monoclinic hafnium oxide [P21/c], tantalum incorporated on the hafnium sublattice (TaHf), charge 0, spin 1/2, about C1 symmetry, nucleus: Hf with 7 O at 2.05 to 2.25 Å, 3.44 Å from the atom with the most spin by HSE06 hybrid DFT → net spin on the atom (in its Voronoi cell) 0.008 electrons, net d spin on the atom (in its PAW sphere) 0.007 electrons
diamond cubic silicon [Fd-3m], interstitial tantalum (Ta(i)), charge 0, spin 1/2, about C3v symmetry, nucleus: Si with 4 Si at 2.36 Å, 5.93 Å from the atom with the most spin, mean of 3 alike by DD-PBE0 on HSE06 geometries (remark: sensitive to the k-mesh) → net spin on the atom (in its Voronoi cell) 0.006 electrons
4H-silicon carbide, copper incorporated on the silicon sublattice (CuSi), 4H polytype, charge -1, spin 1, on the hexagonal site of Si, about C3v symmetry, nucleus: Cu with 4 C at 2.00 to 2.03 Å, part of the defect and with the most spin by PBEsol on HSE06 geometries (remark: not fully relaxed) → net spin on the atom (in its Voronoi cell) 0.517 electrons